Calculated properties

According to vdW-DF, ordered W0.5Mo0.5(010) (Cmmm) (6.7 Å thin film) (remark: doubtful: it includes the strain energy of another functional's geometry) has a surface formation energy of 3.00 J m-2.
At the r2SCAN level, Cs2SnBrCl5(100) (I4mm) (3.7 Å thin film) (remark: doubtful: it includes the strain energy of another functional's geometry) shows a surface formation energy of 0.13 J m-2.
At the PET-MAD-S 1.6+D3(BJ) (machine-learned potential) level, beta-silicon nitride(0001) (5.8 Å thin film) shows a surface formation energy of 3.12 J m-2. When Si3N4 (phase not stated) is measured, the mean surface energy is 1.8 J/m² (clean powder surface).
At the rigid-ion Morse (force field) level, the (11-20) surface of MgZnO2 (R3m) (9.7 Å film) shows a surface formation energy of 1.28 J m-2.
At the PET-OMat-S (machine-learned potential) level, NiCuSi(110) (F-43m) (3.8 Å thin film) shows a surface formation energy of 1.33 J m-2.
At the SevenNet-l3i5+D3(BJ) (machine-learned potential) level, rhombohedral perovskite caesium germanium chloride(11-20) (3.9 Å thin film) shows a surface formation energy of 0.17 J m-2.
At the MACE-MPA-0 (machine-learned potential) level, TaNb5N6(10-10) (P-62m) (8.9 Å thin film) shows a surface formation energy of 2.43 J m-2.
At the r2SCAN level, Cd2PI(11-20) (P3m1) (8.7 Å thin film) shows a surface formation energy of 0.26 J m-2.
At the revPBE level, the (110) surface of NiSi2 (Fm-3m) (7.6 Å film) (remark: doubtful: it includes the strain energy of another functional's geometry) shows a surface formation energy of 0.98 J m-2.
According to WC, a (010)-oriented surface of brookite (titania) (4.6 Å thin film) (remark: doubtful: it includes the strain energy of another functional's geometry) has a surface formation energy of 0.90 J m-2. Experiment gives TiO2 (brookite, Pbca) a mean surface energy of 1 J/m² (calorimetry).
According to r2SCAN, the (100) surface of Mg5ZnO6 (C2/m) (6.3 Å film) has a surface formation energy of 1.08 J m-2.
At the PET-OMat-S (machine-learned potential) level, L12 Ni3In(111) (4.3 Å thin film) shows a surface formation energy of 1.28 J m-2.
At the PBEsol level, α-quartz germanium oxide(0001) (P3_221) (9.6 Å thin film) (remark: doubtful: it includes the strain energy of another functional's geometry) shows a surface formation energy of 0.50 J m-2.
At the PBE level, the (100) surface of Sr2HfSnO6 (I4/m) (11.5 Å film) shows a surface formation energy of 1.09 J m-2.
According to LDA (VWN), the (11-20) surface of layered LiMoO2 (R-3m) (8.3 Å film) (remark: doubtful: it includes the strain energy of another functional's geometry) has a surface formation energy of 2.08 J m-2.
According to rSCAN, Al3As2Sb(100) (I-4m2) (6.3 Å thin film) (remark: doubtful: it includes the strain energy of another functional's geometry) has a surface formation energy of 0.79 J m-2.